{"formula": "Mg2CdZn5O8", "sg": "R3m", "case": "neutral O vacancy (site 8 of 8), 48-atom cell, from the pure elements", "xc": "DFT (PBEsol)", "formation energy [eV]": 1.8}
{"formula": "InGa6Sb7", "sg": "Cm", "case": "neutral Ga vacancy (site 4 of 6), 42-atom cell, from the pure elements", "xc": "DFT (PBEsol)", "remark": "doubtful: it relaxed to a cell whose proportions differ from the given one's by over 8%", "formation energy [eV]": 2.0}
{"formula": "tetragonal ScRhPt₂", "sg": "#123", "case": "Va_Sc (q = 0) defect, 32-atom cell, from the pure elements", "xc": "r²SCAN+SOC", "formation energy [eV]": 5.2}
{"formula": "Zn2SSe", "sg": "Pm", "case": "neutral S-on-Se antisite (site 3 of 3), 24-atom cell, from the pure elements", "xc": "SevenNet-l3i5 (machine-learned potential)", "formation energy [eV]": -0.2}
{"formula": "monoclinic PdAu₃Cu₃Sn₅", "sg": "#8", "case": "Au_Sn (q = 0) defect (site 2 of 5), 36-atom cell, from the pure elements", "xc": "PET-OMat-S (machine-learned potential)", "formation energy [eV]": 0.5}
{"formula": "orthorhombic Sc₄Ga₃Ge", "sg": "#25", "case": "Sc_Ga (q = 0) defect (site 1 of 3), 32-atom cell, from the pure elements", "xc": "SevenNet-0 (machine-learned potential)", "remark": "doubtful: it relaxed to a cell whose proportions differ from the given one's by over 8%", "formation energy [eV]": 1.9}
{"formula": "Nb6FeRh", "sg": "Pm-3", "case": "neutral Nb-on-Rh antisite, 32-atom cell, from the pure elements", "xc": "hybrid DFT (HSE06)", "remark": "doubtful: it includes the strain energy of another functional's geometry", "formation energy [eV]": 2.1}
{"formula": "hexagonal BeO (beryllia)", "sg": "#176", "case": "Beᵢ (q = 0) defect, 36-atom cell, Be-rich", "xc": "PBEsol+D3(BJ)", "remark": "doubtful: it includes the strain energy of another functional's geometry", "formation energy [eV]": 2.3}
{"formula": "tetragonal ordered BaMg₀.₇₅Zn₀.₂₅", "sg": "#123", "case": "Zn_Mg (q = 0) defect (next to 8 Ba and 6 Mg), 32-atom cell, from the pure elements", "xc": "DFT (r2SCAN)", "formation energy [eV]": -0.1}
{"formula": "TiNb4TaC6", "sg": "P1", "case": "neutral C vacancy (next to 5 Nb and 1 Ti), 36-atom cell, from the pure elements", "xc": "DFT-LDA", "remark": "doubtful: it includes the strain energy of another functional's geometry", "formation energy [eV]": 0.3}
{"formula": "orthorhombic Sc₆Ru₅Fe", "sg": "#71", "case": "Fe_Ru (q = 0) defect (site 3 of 3), 24-atom cell, from the pure elements", "xc": "DFT-LDA", "remark": "doubtful: it includes the strain energy of another functional's geometry", "formation energy [eV]": 1.1}
{"formula": "hexagonal Fe₆AlGe", "sg": "#187", "case": "Va_Fe (q = 0) defect (site 2 of 2), 24-atom cell, from the pure elements", "xc": "r²SCAN+rVV10", "formation energy [eV]": 1.4}